| Crystal | System | Method | Remark | Packing density with the lowest energy per molecule (out of 2.25, 2.63 and 3.16) [molecules/nm²] |
|---|---|---|---|---|
| pristine (100) facet of Cu | ordered monolayer of the thiol C10H5F17S (R-SH → RS* + ½ H2, R = 1H,1H,2H,2H-perfluorodecyl) | rev-vdW-DF2 | this kind of calculation missed its lab check; without the metal adatoms that real thiolates bind | 2.63 |